DFT-r2SCAN run on copper [Fm3̄m, No. 225], periodically ordered alloy containing 1 Hf_Cu per 16 Cu lattice sites, neutral Cu₁₅Hf cell, space group Im-3m (remark: good to about 1 Å³) finished: volume change per Hf atom (from the pure host) = 10.5 Å³